La-substituted Hf site in an a-HfO2 layer stack contacted by TiN(001) electrodes, 5.4 Å from the electrode's outer plane at interface 1, in the amorphous HfO2, at a site bonded to 6 O, 8.6×10¹³ per cm²; LAK (remark: one site in one model; not checked against measurements); defect formation energy (DFE) at the electrode's EF, w.r.t. La(dhcp) and Hf(hcp): 0.91 eV
Mg_6 cluster supported on bare rutile TiO2(110), unreacted with the surface; HSE06+D3(BJ)//r2SCAN+rVV10 (remark: the same calculation in r2SCAN+rVV10 missed its lab check; a larger cell may hold a lower, longer shape; rests on an intact structure that is metastable against reacting with the surface; the program warned about an electronic state; depends on the slab's thickness); relative energy of the upright or heaped isomer with respect to the flat-lying isomer: -0.06 eV
amorphous Ga2O3, Ga atom (bonded to 5 O; to 4 O without the defect; 2.50 Å from the defect) at an O vacancy (charge +2; the missing O was bonded to 3 Ga; nearest metals Ga at 2.2 Å, Ga at 2.5 Å, Ga at 2.5 Å, Ga at 3.0 Å and Ga at 3.6 Å); LAK on r2SCAN geometries (remark: such values missed their lab check; a learned potential made the glass); ⁷¹Ga QCC (C_Q): -25.1 MHz
a 2-atom Mg cluster on bare wurtzite ZnO(10-10), lowest form found, unreacted with the surface; rev-vdW-DF2 (remark: the same calculation in r2SCAN+rVV10 missed its lab check; rests on an intact structure that is metastable against reacting with the surface); binding energy per atom relative to isolated adatoms (positive = bound): 0.01 eV; energy cost of splitting off one atom as an isolated adatom: 0.03 eV; E/atom above the bulk metal: -0.60 eV; average binding energy per atom of the supported cluster, free-atom reference (positive = bound): 1.97 eV
the aqueous half-reaction [As(C6H4O2)(OH)4]⁻ + 2 H⁺ + 2 e⁻ ⇌ [AsO(C6H4O2)]⁻ + 3 H2O, ligand, in any protonation state: catecholate; ωB97M-V/SMD//B3LYP-D4 with 12 explicit outer waters (remark: the method's mean absolute error on like measurements is 0.19 V); standard reduction potential on the SHE scale: 0.42 V
aqueous cleavage of the Ge-Si bond of GeH2-Si on an edge of a ten-atom cage cut from silicon and capped with H, as on a (100) face, with Si elsewhere (a cluster model of SiGe) by F⁻, 3 further explicit waters, etchant at 1 mol/L, direct path with no adduct; ωB97M-V/SMD//B3LYP-D4 (remark: this method missed its lab check; ωB97M-V's barriers for Ge and SiGe are far above those from measured etch rates); gas-phase electronic term ΔE‡_gas of the Gibbs energy of activation at 25 °C: 22.6 kJ mol⁻¹; continuum solvation component of the Gibbs free energy barrier at 25 °C: 85.3 kJ mol⁻¹; zero-point energy contribution to the Gibbs free energy of activation at 25 °C: -7.1 kJ mol⁻¹; thermal enthalpy correction to ΔG‡ (excluding ZPE) at 25 °C: 0.4 kJ mol⁻¹; contribution of the entropy of activation to ΔG‡ at 25 °C (−TΔS‡): 55.5 kJ mol⁻¹
4H-polytype SiC(0001) with a full layer of H, one on each top Si atom, recoil ejection of C from the surface, kick 50° from the outward normal at a random open azimuth to the C atom, which has 4 C-Si bonds to the surface and lies 2.10 Å below the highest atom, 0.98 nm² cell at 0 K; PBEsol on r2SCAN geometries (remark: not checked against measurements); neutral C removal energy at frozen geometry: 13.35 eV
tungsten (Im-3m), randomly distributed substitutional Nb on W sites, 6.0 per 100 lattice sites, atoms at rest, averaged over directions; r2SCAN + Kubo-Greenwood on PBEsol geometries (remark: the extrapolation to zero broadening is over 20% unsure; spin-orbit coupling, which is left out, would probably raise it); ρ_res: 1.5 μΩ-cm; concentration-normalised residual resistivity of the defects: 0.25 μΩ cm per % of sites